{"formula": "bcc Na(100)/cubic LaPt2(100)", "xc": "r²SCAN+rVV10", "work of separation (WoS) [J m-2]": 1.26, "closest atomic contact across the interface [angstrom]": 2.80, "work function of Na minus that of LaPt2 [eV]": -1.32}
{"formula": "hexagonal MgB2(10-11)/hexagonal WN(10-10)", "xc": "r²SCAN+rVV10", "work of separation (WoS) [J m-2]": 2.23, "closest atomic contact across the interface [angstrom]": 1.53, "work function of MgB2 minus that of WN [eV]": -1.48}